We ran r²SCAN+rVV10 on the reaction RuO4 → RuO3* + O* (dissociative adsorption) on clean (111) surface of Rh (lateral cell area of 0.99 nm²) (remark: r2SCAN+rVV10's magnetism here may be an artefact) and found that its QTAIM (Bader) charge of the reacting Rh atom at the transition state is 0.14 e, its QTAIM (Bader) charge of the reacting Ru atom at the transition state is 1.84 e and its QTAIM (Bader) charge of the reacting O atom at the transition state is -0.86 e.